GeNiPdSiTi (Imm2, No. 44); DFT-PBEsol; density of states within about 0.4 eV of the Fermi energy: 0.649 states/eV per atom; E_mix (ref. TiNi2SiGe and TiPd2SiGe, both I4mm): 22.22 meV atom⁻¹